Within hybrid DFT (HSE06), a Sb atom occupying a Ga lattice site in gallium nitride (charge +1, spin 1/2, about C3v symmetry, nucleus: Ga with 4 N at 1.93 to 1.96 Å, 1.96 Å from the atom with the most spin, mean of 3 alike) (remark: the isotropic part lacks core polarization) is found to have a smallest-magnitude principal value of the ⁶⁹Ga hyperfine tensor of -11.9 MHz, a ⁶⁹Ga principal hyperfine coupling constant (second largest in magnitude) of -15.3 MHz and a largest-magnitude principal value of the ⁶⁹Ga hyperfine tensor of -15.8 MHz.